Computed values

LaTa2Ru3 (P4/mmm), (110) surface, 6.6 Å film / r2SCAN+SOC / DOS near EF (about ±0.2 eV): 1.085 states/eV per atom
MoPt8 (I4/mmm), (110) surface, 11.8 Å film / DFT-LDA / DOS near EF (about ±0.2 eV): 1.055 states/eV per atom